Calculated properties

According to r²SCAN+D3(BJ), a sheet of Sn4GeSe10 (C2/m) (2 layers) has a valence band maximum below the vacuum level of 6.2 eV.
At the optB88-vdW level, the (010) surface of ZnO (Pbca) (9.6 Å film) shows a valence band maximum below the vacuum level of 6.1 eV. In the lab, ZnO (P63mc) shows an ionisation energy of 7.82 eV (photothreshold).
At the r2SCAN level, a (100) slab of Ag5F3Br2 (No. 12) (20.6 Å thin film) shows a valence band maximum below the vacuum level of 5.8 eV.
At the PBEsol level, S substituting for Se (6-fold site) in a sheet of Bi2Se2Te (1 in 14) (remark: doubtful) shows a valence band maximum below the vacuum level of 5.5 eV.
According to r2SCAN, a (010) slab of AgRb2Cl7 (No. 12) (10.3 Å thin film) has a valence band maximum below the vacuum level of 7.2 eV.
At the r2SCAN level, a (010) slab of HgBeS2 (No. 31) (15.3 Å thin film) shows a valence band maximum below the vacuum level of 5.7 eV.
At the HSE06 level, a (110) slab of ordered Mg0.2Cd0.8O (No. 139) (9.3 Å thin film) shows a valence band maximum below the vacuum level of 5.3 eV.
According to PBEsol, a (110) slab of AgBSe2 (No. 122) (8.0 Å thin film) has a valence band maximum below the vacuum level of 5.4 eV.
According to HSE03, a (010) slab of anti-PbCl2-type Cs2S (13.2 Å thin film) has a valence band maximum below the vacuum level of 3.0 eV.
At the vdW-DF level, a (11-20) slab of BiScSr2O6 (No. 148) (5.8 Å thin film) shows a valence band maximum below the vacuum level of 5.2 eV.
At the HSEsol level, the point defect Se(I) (next to 2 Ca and 1 Sr) in a sheet of CaSr2I6 (1-in-18 replacement) shows a valence band maximum below the vacuum level of 7.1 eV.
At the PBEsol level, a (100) slab of In2CuAgSe4 (No. 121) (5.9 Å thin film) shows a valence band maximum below the vacuum level of 5.4 eV.
At the PBEsol level, the (100) surface of Na4InBr5 (I4/m) (14.4 Å film) shows a valence band maximum below the vacuum level of 4.1 eV.
At the HISS level, a (010) slab of HgCd4S4Se (No. 8) (8.3 Å thin film) shows a valence band maximum below the vacuum level of 6.7 eV.
At the HISS level, a 2D form of ZrHf3S2Se6 (No. 6) (1-layer slab) shows a valence band maximum below the vacuum level of 6.6 eV.
At the r²SCAN+D3(BJ)-ATM level, a (11-20) slab of SrBaLi2Sb2 (No. 164) (7.2 Å thin film) shows a valence band maximum below the vacuum level of 3.6 eV.
According to TASK, a (11-20) slab of SnPb4SSe4 (No. 160) (4.3 Å thin film) has a valence band maximum below the vacuum level of 4.7 eV.
According to r2SCAN, a (110) slab of CuAsTe3 (No. 36) (12.4 Å thin film) has a valence band maximum below the vacuum level of 4.5 eV.
At the r²SCAN+rVV10 level, a 2D form of MoCu2Se4 (No. 121) (1-layer slab) shows a valence band maximum below the vacuum level of 5.4 eV.
According to N12-SX, the (100) surface of CaAlSiN3 (P21) (9.8 Å film) has a valence band maximum below the vacuum level of 4.2 eV.
At the HSEsol level, the (010) surface of BaCuBiSe3 (P21/m) (8.3 Å film) shows a valence band maximum below the vacuum level of 4.9 eV.
According to HSE06, the (100) surface of Bi2Se3 (P21/m) (7.2 Å film) has a valence band maximum below the vacuum level of 6.0 eV.
According to HSE12, the (100) surface of Ruddlesden-Popper Ba2SnO4 (I4/mmm) (10.4 Å film) has a valence band maximum below the vacuum level of 5.2 eV.
At the HSE12s level, a (10-10) slab of InAg2ScO4 (No. 164) (14.0 Å thin film) shows a valence band maximum below the vacuum level of 6.2 eV.